InGaZnO4 (P2/m), vacancy of In next to interstitial H, Ga and Zn ordered in rows, charge -2, Cs symmetry, local vibrational mode: the 2nd highest of 3, a bend or wag of H across its bond to O by r²SCAN -> share of the mode's kinetic energy (on the defect's H) 0.88, share of the mode's kinetic energy (on an O 0.98 Å from the defect's H) 0.09
O vacancy in the vicinity of the a-InGa$_{3}$Zn$_{2}$O$_{8}$/a-HfO$_{2}$ interface, distance to interface 2 = 0.7 Å, in a-InGa$_{3}$Zn$_{2}$O$_{8}$, nearest neighbors 1 × Ga, 1 × Hf, 1 × Zn by r²SCAN (remark: one site in one model; shallow levels aren't counted; a lower structure may be missing) -> stable charge across the gap of amorphous InGa3Zn2O8 2 e